Calculated properties

Calculations on an O atom (neighbours Zn at 2.01 Å (which has 4 O), In at 2.03 Å (4 O), In at 2.10 Å (5 O)) in amorphous In-Ga-Zn-O (In:Ga:Zn = 2:1:2) (pristine, quenched model 6, 1 eV broadening, energies calibrated against the measured ZnO peak) with r2SCAN with half a core hole (remark: such values missed their lab check; a learned potential made the glass) yield an oxygen K-edge photoabsorption onset (defined by σ reaching 0.25 Mb) of 530.88 eV, an O K-edge absorption centroid position in the 528–548 eV window of 538.49 eV, an O K-edge XANES peak energy (peak 1 of 5) of 532.8 eV, an absorption peak position E_peak at the O K edge (peak 2 of 5) of 536.5 eV, an O K-edge photoabsorption peak location (no. 3 of 5) of 538.1 eV and a location of the 4th of 5 maxima in the O K-edge absorption cross-section of 543.3 eV.

With LAK with a full core hole on r2SCAN geometries, we obtain for an O atom (neighbours Zn at 1.94 Å (which has 4 O), Zn at 2.01 Å (4 O), Zn at 2.06 Å (4 O), In at 2.17 Å (6 O)) in amorphous In-Ga-Zn oxide (In:Ga:Zn = 1:3:2) (defect-free, quenched sample 8, 1 eV broadening, energy scale calibrated to ZnO's measured peak) (remark: such values missed their lab check; a learned potential made the glass) an oxygen K-edge photoabsorption onset (defined by σ reaching 0.25 Mb) of 532.03 eV, an O K-edge absorption centroid position in the 528–548 eV window of 538.34 eV, an O K-edge XANES peak energy (peak 1 of 2) of 533.7 eV and an absorption peak position E_peak at the O K edge (peak 2 of 2) of 538.1 eV.